First-principles data

a (001)-oriented MgBaS₂ surface (Pnma, #62) (film 13.8 angstroms in thickness) was studied in HISS (remark: doubtful: the cell's symmetry or starting geometry may have kept it from a lower structure), where its ionization potential equals 6.65 eV.
CaInAlF6 (P312) was studied in hybrid DFT (HSE06), where its lattice constant a equals 5.592 angstrom and its unit-cell parameter c equals 5.833 angstrom.
a (112̄0)-oriented CuGeAsSe surface (R3m, #160) (film 7.9 angstroms in thickness) was studied in DFT (PBEsol), where its ionization potential equals 5.02 eV.
A neutral Cd antisite on the Te site in Cd₃S₂Te (P3m1, #156) (24-atom cell, chemical potentials of the pure elements) was studied in DFT (r2SCAN), where its formation energy E_f equals 2.91 eV.